Simulation summary

We ran ωB97X-D3(BJ) on gaseous Ru(CO)2(NH3)⁻ (doublet, anion of: amminedicarbonylruthenium) and found that its NH3 Hirshfeld spin population is 0.08.